DFT results

Formula, Symmetry, Theory, Remark, ΔE_f [eV/atom], measured
Ca3CoO6, No. 12, HSE06 hybrid DFT, -, -1.85, -
zinc metasilicate (ZnSiO3), No. 38, HSE06 hybrid DFT, -, -2.32, ZnSiO3 (phase not stated): formation enthalpy -1232 kJ/mol (298 K)
Ba2Cd6BiSb, No. 38, BLYP, doubtful: it includes the strain energy of another functional's geometry, -0.42, -
Y2PBi, No. 129, rMS-RPBEl, -, -0.97, -
CuAu2In, No. 123, DFT (PBEsol), -, -0.09, -
ScCdPt2In2, No. 115, r2SCAN meta-GGA, -, -0.71, -
SnGe4, No. 160, revTPSS, doubtful: it includes the strain energy of another functional's geometry, 0.04, -
Ga4SiGe3O14, No. 166, r2SCAN+D3(BJ), -, -1.93, -
HfNbTi2C4, No. 25, r2SCAN+SOC, -, -0.98, -
Cd3ZnO4, No. 160, r2SCAN+D4, doubtful: it includes the strain energy of another functional's geometry, -1.27, -
Mg3CdPd6Si2, No. 160, BEEF-vdW, -, -0.59, -
Y2PdAg, No. 38, HSE06 hybrid DFT, -, -0.68, -